DFT results

crystal, symmetry, theory, result
Os₃RbO₉, P6/mmm, DFT (r2SCAN), Fermi-level DOS including spin-orbit effects 0.40 per eV per atom; spin-orbit-corrected cohesive energy E_coh 5.10 eV atom⁻¹
C₉H₅AsS₂, P2₁/c, r²SCAN+rVV10 shifted to the HSE06 gap, "calculated absorption onset relative to the band gap 0.05 eV; direct absorption onset at α = 10 μm⁻¹ 2.34 eV; linear absorption coefficient (direct transitions, 589 nm) 0.00 per μm; limiting efficiency of a 0.5-micrometre-thick solar cell based on the direct absorption spectrum 15.7 %"
RbGaAl2Cl8, R-3, r²SCAN+rVV10, n(Cl 3p) per atom summed over filled states 5.5; Cl 3p-band center vs. VBM (occupied states) -2.16 eV
FeBaN₂, C2/c, DFT (r2SCAN), bulk/shear modulus ratio 2.65; v_l 4.28 km/s; transverse elastic wave velocity v_t 2.15 km/s; average sound speed v_avg 2.41 km/s; Debye temperature θ_D 282 K; minimal lattice thermal conductivity (k_min) 0.74 W/m·K